According to rMS-RPBEl, trigonal Au<sub>2</sub>In<sub>2</sub>Bi intermetallic in P-3m1 has a DOS near E<sub>F</sub> (about ±0.4 eV) of 0.403 states/eV per atom.
At the SOGGA level, BaLaLuO2 in P4/mmm (1 + 1 superlattice) shows a DOS near E<sub>F</sub> (about ±0.4 eV) of 0.761 states/eV per atom.
At the DFT (PBEsol) level, tetragonal LiPdCu<sub>6</sub> intermetallic in P4/nmm (2/2 superlattice) shows a DOS near E<sub>F</sub> (about ±0.4 eV) of 0.324 states/eV per atom, a Hill shear modulus of 51.95 GPa, a polycrystalline Young's modulus (Hill) of 138.4 GPa, a ν<sub>H</sub> of 0.332, a longitudinal wave velocity of the polycrystalline aggregate of 4.883 km s⁻¹ and an aggregate shear-wave velocity V<sub>S</sub> of 2.446 km s⁻¹.
According to HISS, orthorhombic AgCuCoSn intermetallic in Pmmm has a DOS near E<sub>F</sub> (about ±0.4 eV) of 0.350 states/eV per atom.
At the r2SCAN meta-GGA level, CaCo2SiGe in I4mm shows a DOS near E<sub>F</sub> (about ±0.4 eV) of 0.449 states/eV per atom.
At the OFR2 level, tetragonal LaNiCuSi<sub>2</sub> (lanthanum nickel copper silicide) in P4/nmm shows a DOS near E<sub>F</sub> (about ±0.4 eV) of 0.411 states/eV per atom.
At the DFT (PBEsol) level, ZrTaC2 in R-3m (2 + 2 superlattice) shows a DOS near E<sub>F</sub> (about ±0.4 eV) of 0.265 states/eV per atom, a Hill shear modulus of 207.3 GPa, a polycrystalline Young's modulus (Hill) of 501.3 GPa, a ν<sub>H</sub> of 0.209, a longitudinal wave velocity of the polycrystalline aggregate of 7.346 km s⁻¹ and an aggregate shear-wave velocity V<sub>S</sub> of 4.454 km s⁻¹.
According to r2SCAN meta-GGA, orthorhombic Ag<sub>3</sub>Au<sub>3</sub>Sn<sub>2</sub> intermetallic in Pmn2<sub>1</sub> (2/2 superlattice) (remark: doubtful) has a DOS near E<sub>F</sub> (about ±0.4 eV) of 0.264 states/eV per atom.
According to LDA+SOC, orthorhombic LaAuInGa<sub>2</sub> intermetallic in Imm2 has a DOS near E<sub>F</sub> (about ±0.4 eV) of 0.328 states/eV per atom.
According to DFT (PBEsol), orthorhombic Ca<sub>4</sub>NiCo<sub>3</sub> intermetallic in Pmm2 has a DOS near E<sub>F</sub> (about ±0.4 eV) of 1.014 states/eV per atom, a spin polarization near the Fermi level of -41.26 % and a largest local spin magnetic moment μ<sub>spin</sub> of 0.936 Bohr magnetons.
According to TASK, monoclinic ZrTiSi<sub>4</sub> (zirconium titanium silicide) in C2/m (2/2 superlattice) has a DOS near E<sub>F</sub> (about ±0.4 eV) of 0.242 states/eV per atom.
According to HSE06 hybrid DFT, cubic LiPd<sub>2</sub> intermetallic in Fd-3m has a DOS near E<sub>F</sub> (about ±0.4 eV) of 0.324 states/eV per atom.
At the r2SCAN meta-GGA level, orthorhombic LaYNi<sub>2</sub>Au intermetallic in Amm2 (3/3 superlattice) shows a DOS near E<sub>F</sub> (about ±0.4 eV) of 0.715 states/eV per atom.
At the DFT (PBEsol) level, hexagonal YSiGe in P6/mmm (1/1 superlattice) shows a DOS near E<sub>F</sub> (about ±0.4 eV) of 0.473 states/eV per atom.
At the OFR2 level, rhombohedral Ir<sub>3</sub>Rh<sub>3</sub>Sn<sub>2</sub> intermetallic in R-3m (2/2 superlattice) shows a DOS near E<sub>F</sub> (about ±0.4 eV) of 1.036 states/eV per atom.
According to DFT (PBEsol), orthorhombic ZrCoGe (zirconium cobalt germanide) in Pnma has a DOS near E<sub>F</sub> (about ±0.4 eV) of 0.722 states/eV per atom.